Within SevenNet-0 (machine-learned potential), Ti2AlC (space group R3m) is found to have a frequency of the lowest Γ-point optical mode (negative values denote imaginary frequencies) of 149.1 cm^-1.

Ba1 Br1 O1 (space group C2/m) was studied in r2SCAN+D3(BJ), where its frequency of the lowest Γ-point optical mode (negative values denote imaginary frequencies) equals 57.58 cm^-1.

Within r2SCAN, Br1 Cu1 O2 Sr2 (space group R-3m) is found to have a frequency of the lowest Γ-point optical mode (negative values denote imaginary frequencies) of 57.59 cm^-1, a mean phonon thermal conductivity κ_ph at a temperature of 300 K of 5.336 W/mK, an in-plane (⊥ c) lattice thermal conductivity at 300 K of 5.593 W/mK, a lattice thermal conductivity in the c direction at 300 K of 4.823 W/mK and an orientation-averaged phonon thermal conductivity at 300 K for isotopically pure material of 5.401 W/mK.

Within HISS, Au1 Pt6 Sb1 (space group Fm-3m) is found to have a frequency of the lowest Γ-point optical mode (negative values denote imaginary frequencies) of -26.89 cm^-1.

Within PBEsol, Li4ZnAs2 (space group R-3m) is found to have a frequency of the lowest Γ-point optical mode (negative values denote imaginary frequencies) of 26.51 cm^-1, a relative permittivity ε_r (electronic contribution, averaged over directions) of 7.053, a mean phonon thermal conductivity κ_ph at a temperature of 300 K of 3.901 W/mK, an in-plane (⊥ c) lattice thermal conductivity at 300 K of 4.305 W/mK, a lattice thermal conductivity in the c direction at 300 K of 3.092 W/mK and an orientation-averaged phonon thermal conductivity at 300 K for isotopically pure material of 3.949 W/mK.

Within r2SCAN, Al2 Fe7 (space group P-3m1) (+3.6% biaxial strain in the (0001) plane) is found to have a frequency of the lowest Γ-point optical mode (negative values denote imaginary frequencies) of 88.47 cm^-1.

Within PBEsol, ordered Ba0.75Ca0.25Se (space group P4/mmm) (-1.5% uniaxial strain along [110]) is found to have a frequency of the lowest Γ-point optical mode (negative values denote imaginary frequencies) of 37.54 cm^-1, a relative permittivity ε_r (electronic contribution, averaged over directions) of 5.640 and an orientationally averaged refractive index in the long-wavelength limit of 2.375.

Within MACE-MPA-0 (machine-learned potential), Ti1 W6 (space group R-3m) is found to have a frequency of the lowest Γ-point optical mode (negative values denote imaginary frequencies) of 133.5 cm^-1.

Within PET-MAD-S 1.6 (machine-learned potential), Ge1 Ta1 Ti1 (space group Fmmm) is found to have a frequency of the lowest Γ-point optical mode (negative values denote imaginary frequencies) of 74.38 cm^-1.

Within LDA, YZrSn4 (space group F-43m) is found to have a frequency of the lowest Γ-point optical mode (negative values denote imaginary frequencies) of -70.75 cm^-1.

Within r2SCAN+rVV10, Hf1 Se3 Te1 W1 (space group P3m1) is found to have a frequency of the lowest Γ-point optical mode (negative values denote imaginary frequencies) of 12.43 cm^-1.

Within PET-OMat-S (machine-learned potential), Pd2 V1 Zn1 (space group P4/mmm) (on the lattice of VNi2Zn) is found to have a frequency of the lowest Γ-point optical mode (negative values denote imaginary frequencies) of 144.0 cm^-1.

Na1 O2 Rb5 Te1 (space group P4/mmm) was studied in PBEsol, where its frequency of the lowest Γ-point optical mode (negative values denote imaginary frequencies) equals 45.21 cm^-1.

N2 Sc1 Zr1 (space group P4/mmm) (-1% uniaxial strain along [110]) was studied in optPBE-vdW, where its frequency of the lowest Γ-point optical mode (negative values denote imaginary frequencies) equals 234.0 cm^-1.

Au1 Mg2 N1 (space group R3m) was studied in PBEsol, where its frequency of the lowest Γ-point optical mode (negative values denote imaginary frequencies) equals 80.69 cm^-1.

Within PBEsol, Bi1 Br6 Cs1 Sr1 (space group P312) (+1.6% biaxial strain in the (11-20) plane, other dimensions held) is found to have a frequency of the lowest Γ-point optical mode (negative values denote imaginary frequencies) of 16.80 cm^-1, a relative permittivity ε_r (electronic contribution, averaged over directions) of 3.046 and an orientationally averaged refractive index in the long-wavelength limit of 1.745.